Simulation summary

| crystal | symmetry | theory | DOS at EF [per eV per atom] |
|---|---|---|---|
| Rh3Bi2As2 | P2_1/c, no. 14 | DFT (r2SCAN) | 0.61 |
| CaAlAs | Cmcm, no. 63 | DFT (r2SCAN) | 0.055 |
| Ba5Si3 | P4/ncc, no. 130 | DFT (r2SCAN) | 0.36 |
| ThCr2Si2-type SrPd2Sb2 | I4/mmm | DFT (r2SCAN) | 0.36 |